| compound | theory | remark | log10 of the pseudo-first-order rate coefficient (s⁻¹) at 200 °C under 100 Pa of the co-reactant | log10 of the pseudo-first-order rate coefficient (s⁻¹) at 300 °C under 100 Pa of the co-reactant | log10 of the pseudo-first-order rate coefficient (s⁻¹) at 400 °C under 100 Pa of the co-reactant |
|---|---|---|---|---|---|
| gas-phase reaction Ta(NEt2)5 + HF → TaF(NEt2)4 + HNEt2 | transition-state theory on ωB97M(2)//PBE0-D3(BJ) | not checked against measurements; the barrier from the reactants' complex may be much higher | 1.8 | 1.9 | 1.9 |